Calculated properties

At the r2SCANh level, Ca6Sn2O in Fm-3m shows a theoretical smallest valence-to-conduction band gap at the same k-point of 0.983 eV.